Calculations on Sc4C2O (R-3m) with DFT-r2SCAN (remark: elastically unstable) yield a density of 3.59 g/cm³.
With DFT-r2SCAN, we obtain for Ag2BiF6 (#12) (remark: elastically unstable) a density of 5.99 g/cm³.